DFT results

compound; space group; case; functional; remark; result
RbLuSe₂ (112̄0); R3̄m; 6.2 Å thick; DFT (PBE); -; CBM depth below vacuum 2.52 eV
AgAl₄; R3̄m; -; DFT (PBEsol); -; electronic DOS in a window of about ±0.2 eV centered on the Fermi energy 0.320 states/eV per atom
RuNiAl₂ (110); P4/mmm; 4.2 Å thick; DFT (PBEsol); doubtful; electronic DOS in a window of about ±0.2 eV centered on the Fermi energy 0.730 states/eV per atom
TiN; I4/mmm; biaxially strained by +0.75% in the (001) plane; DFT (PBEsol); -; "cell length a 2.997 angstrom; cell parameter along the c axis 4.191 angstrom"